Calculated properties

Within DFT (PBEsol), BaCaRuAlO6 (space group F-43m) (remark: not the ground state) is found to have an elastic stiffness coefficient c44 of 111.8 GPa, a largest single-site spin moment (m_max) of 1.366 μ_B, a VRH Poisson's ratio of 0.258, a polycrystalline longitudinal sound velocity of 7.310 km s⁻¹, a speed of sound (shear waves, polycrystal) of 4.172 km s⁻¹ and an elastic-constant Debye temperature T_D of 612.2 K.
Within rev-vdW-DF2, triclinic TiSOCl6 (space group P-1, #2) is found to have a harmonic mean of the directional hole effective masses of 2.471 m_e.
rhombohedral NaYIn2Br6 (space group R3, #146) was studied in r2SCAN meta-GGA, where its calculated bandgap energy equals 3.66 eV.
monoclinic In6N2P3Sb (space group Pm, #6) ((010)-plane biaxial strain: -0.5%) was studied in r2SCAN meta-GGA, where its maximum first-shell bond length around antimony equals 2.759 Å and its (010) out-of-plane strain equals 0.484 %.